Calculated properties

According to HSE06 ΔSCF on r2SCAN geometries, the Si<sub>Y</sub>–Ge<sub>Y</sub> complex in C-type Y<sub>2</sub>O<sub>3</sub> (charge 0, on the Y site with 6 O at 2.25 to 2.33 Å and the Y site with 6 O at 2.28 Å, atom: O with 1 Si at 1.65 Å and 2 Y at 2.46 to 2.54 Å, 1.6 Å from the defect) (remark: such values missed their lab check) has an O 1s core-level shift relative to the perfect crystal of 0.38 eV.
At the TASK level, vacant O site near the boundary between HfO<sub>2</sub> and GaAs(110) (in amorphous HfO<sub>2</sub>, 4.2 Å from interface 1, where the upper (110) face of GaAs meets HfO<sub>2</sub>, with 4 bonds to Hf) (remark: one site in one model; includes a wider rearrangement of the stack; the same calculation in HSE06 missed its lab check) shows a U_eff = E(q+1) + E(q−1) − 2E(q) at q = -1 of 0.69 eV.
According to r2SCAN+rVV10, F<sub>2</sub> adsorbate on a bare hexagonal La<sub>2</sub>O<sub>3</sub>(0001) slab (coverage 0.83 per nm², reacted: split into 2 × F (on La), 1 F-F bond opened) has a summed Bader charge over the original adsorbate atoms of -1.61 e and an adsorption-induced vacuum level shift of 0.27 eV.
At the r2SCAN+rVV10 level, Sb_2 cluster on the bare buckled-dimer Si(100) surface in its p(2×2) cell (most stable isomer lying flat on the surface) shows a shortest Sb-Sb bond length in the cluster of 2.88 Å, a nearest-neighbor distance to a surface Si atom of 2.62 Å, a q<sub>B</sub>(cluster) of 0.03 e, a net spin magnetisation of the cluster by Hirshfeld partitioning of 0.0 Bohr magnetons and an energy to detach the cluster from the support with its shape held frozen (positive if bound) of 5.32 eV.
At the r2SCAN+rVV10 with HSE06 band edges level, Pb on In's site in zinc-blende InSb (F-43m) (with the pure elements as reservoirs) (remark: an unsure finite-size correction; not checked against measurements) shows a formation energy with the Fermi level at midgap of 0.75 eV and a most stable charge state with the Fermi level at midgap of 1 e.
According to DFT-r2SCAN, a Ga atom (bonded to 4 O; 3.79 Å from the defect) at an O vacancy (charge 0; the missing O was bonded to 1 Ga and 2 Zn; nearest metals Ga at 1.5 Å, Zn at 1.6 Å, Zn at 1.8 Å, Zn at 2.9 Å and Zn at 3.8 Å) in Ga-Zn-O in the amorphous phase (Ga:Zn at. ratio 1:1) (remark: not checked against measurements; a learned potential made the glass; with the core hole its sign may differ) has an initial-state gallium 1s core-electron binding energy minus its mean value in the film without defects of 0.21 eV and a Ga 1s binding energy shift in the initial-state approximation, relative to the same atom without the defect of -0.03 eV.
According to PBE0-D3(BJ) on r2SCAN+rVV10 geometries, the reaction Si-O + HBr → Si-Br + H-O of one molecule with one Si-O bond in non-crystalline La<sub>2</sub>Si<sub>2</sub>O<sub>7</sub> (breaking one 1.66 Å bond, chosen for its low saddle-point energy, between an attacked Si with 4 O ligands and a leaving O linking 2 Si at an angle of 123°) (remark: a learned potential made the glass; the highest of 2 saddles) has a calculated E<sub>g</sub>(Γ) at the transition state of 6.64 eV.
At the HSE06 on r2SCAN geometries level, substitutional Ni on the Ga site at the As-core 90° Shockley partial in GaAs (F-43m, no. 216) (Burgers vector 1/6⟨112⟩, line along ⟨110⟩, glide plane (111), core structure: glide set, with the double-period reconstruction, one defect per 16.0 Å of line) (remark: not checked against measurements; includes the potential of a charged line, which depends on the cell) shows a core-site defect level (-1/-2) above bulk E<sub>v</sub> of 0.46 eV.
At the RPBE//rev-vdW-DF2 level, Ru(acac)3* → Ru(acac)2* + acac* on H-precovered Ru(10-15) (8.9 H/nm²) (1.69 nm² cell, acac: acetylacetonate) (remark: the reactant is unbound in this method, so this means little) shows an energy barrier for the surface reaction from the adsorbed initial state of 0.32 eV.
According to optB88-vdW on rev-vdW-DF2 geometries, an ordered monolayer of the thiol C12H23F3S (R-SH → RS* + ½ H2, R = 12,12,12-trifluorododecyl) on clean Ir(111) single-crystal surface (remark: this kind of calculation missed its lab check) has a packing density with the lowest energy per molecule among 3.14, 3.93 and 4.49 of 3.93 molecules/nm².
At the r2SCAN+rVV10 with HSE06 band edges level, interstitial Cr in α-GeSe (Pnma) (remark: a lower state may be missing; less sure for a partly filled d or f shell; a charge may not be stable) shows a (+2/+3) defect level above the top of the valence band of 0.04 eV, a (+2/+3) defect level below the bottom of the conduction band of 1.31 eV, a (0/+1) defect level above the top of the valence band of 0.92 eV, a (0/+1) defect level below the bottom of the conduction band of 0.44 eV, a (-1/0) defect level above the top of the valence band of 1.06 eV and a (-1/0) defect level below the bottom of the conduction band of 0.30 eV.
According to ωB97M-V//ωB97X-D3(BJ), the gas-phase oxidative addition MoHCp(CO)2 + N2H4 → MoH(NH2)2Cp(CO)2 (remark: this method missed its lab check on transition metals' reaction enthalpies) has an enthalpy of reaction at 298 K of -140.8 kJ mol⁻¹, a Δ<sub>r</sub>G(100 °C, 1 bar) of -79.0 kJ mol⁻¹, a Δ<sub>r</sub>G(200 °C, 1 bar) of -63.0 kJ mol⁻¹, a Δ<sub>r</sub>G(300 °C, 1 bar) of -47.5 kJ mol⁻¹ and a Δ<sub>r</sub>G(400 °C, 1 bar) of -32.4 kJ mol⁻¹.